Pr replacing Cu in CuGaSeS [I212121] was studied in r2SCAN with HSE06 band edges (remark: further charges may be stable), where its zero-phonon line for hole capture in charge state 0 equals 1.26 eV, its E_rel (h⁺ capture at q = 0) equals 0.55 eV, its mean energy of the phonons coupled to hole capture by a centre of charge 0 equals 18 meV, its classical NMP hole-capture barrier (initial charge state 0) equals 0.23 eV, its Eem (radiative h⁺ capture, initial charge 0) equals 0.71 eV and its emission bandwidth at 300 K for hole capture by a center of charge 0 equals 0.40 eV.

CdZn3Se4 [P-4m2, No. 115] was studied in r2SCAN+rVV10, where its ΔE_hull equals 10 meV atom⁻¹, its E_coh per atom equals 2.94 eV atom⁻¹ and its ρ_calc equals 5.44 g/cc.